Computed values

When the reaction Mo((CH3)3CNH)((CH3)3CN)N* → Mo((CH3)3CN)N* + (CH3)3CNH* on Mo/N-terminated β-Mo2N(001) is calculated with rev-vdW-DF2 (remark: this method missed its lab check), the activation barrier from the adsorbed reactant is 1.02 eV.
We ran optB88-vdW//rev-vdW-DF2 on the reaction Al(CH3CH(CH2)CH3)Cl2* → AlCl2* + CH3CH(CH2)CH3* on Al/Cu-terminated η2-CuAl(001) (axes b < c < a) (remark: the same calculation in rev-vdW-DF2 missed its lab check) and found that its activation barrier from the adsorbed reactant is 0.58 eV and its energy of the transition state relative to the gas-phase reactant is -1.75 eV.
When breakdown of Hf(NH)I already adsorbed on Hf/N-terminated HfN(100) into HfI* and NH* is calculated with RPBE//rev-vdW-DF2 (remark: the saddle is mainly another motion than the bond's breaking), the activation barrier from the adsorbed reactant is 2.58 eV.
We ran r²SCAN+rVV10//rev-vdW-DF2 on the reaction Rh(EtCp)(cod)* → Rh(cod)* + (EtCp)* on Rh(111) precovered with 5.7 NH per nm² (1.57 nm² cell, cod: 1,5-cyclooctadiene) (remark: the same calculation in rev-vdW-DF2 missed its lab check on clean surfaces' barriers; the saddle is mainly another motion than the bond's breaking; the slab's lower magnetic state isn't used) and found that its activation barrier from the adsorbed reactant is 1.09 eV.
We ran optB88-vdW//rev-vdW-DF2 on the elementary reaction Al(CH3CH(CH2)CH3)3(ad) → Al(CH3CH(CH2)CH3)2(ad) + CH3CH(CH2)CH3(ad) on RuAl(110) (Al/Ru-terminated) (remark: the same calculation in rev-vdW-DF2 missed its lab check) and found that its activation barrier from the adsorbed reactant is 0.18 eV and its energy of the transition state relative to the gas-phase reactant is -2.48 eV.
We ran RPBE//rev-vdW-DF2 on dissociation of adsorbed Cu(hfac)(cod) into adsorbed Cu(cyclo[CCH2CH2CHCHCH2CH2CH])(hfac) and adsorbed H on Al-terminated θ-CuAl2(001) carrying 3.8 preadsorbed C2H5 per nm² (1.83 nm² cell, cod: 1,5-cyclooctadiene, hfac: hexafluoroacetylacetonate) (remark: the layer rearranges into a higher form than its reference, and a lower one may exist; an adsorbed state may be short-lived; it may split as it lands; the barrier may be too high, as the path starts above the reactants' lowest state; the surface itself rearranges; the reactant is unbound in this method, so this means little) and found that its activation barrier from the adsorbed reactant is 1.93 eV.
We ran RPBE//rev-vdW-DF2 on SiH2Cl2* → SiHCl2* + H* on Ni/Si-terminated NiSi(111) with 8.6 preadsorbed CO per nm² (A = 1.16 nm²) (remark: the surface itself rearranges; the barrier may be too high, as the path starts above the reactants' lowest state; the reactant is unbound in this method, so this means little) and found that its activation barrier from the adsorbed reactant is 1.94 eV.
We ran RPBE//rev-vdW-DF2 on the reaction MoCp(CO)2* → Mo(CO)2* + (Cp)* on Mo(110) precovered with 11.4 O per nm² (A = 1.75 nm²) (remark: the layer has a lower arrangement that the search missed; the barrier may be far too high, as the path may not begin at the reactant's lowest pose; the surface itself rearranges; the layer rearranges into a higher form than its reference, and a lower one may exist; the saddle is mainly another motion than the bond's breaking) and found that its activation barrier from the adsorbed reactant is 3.01 eV.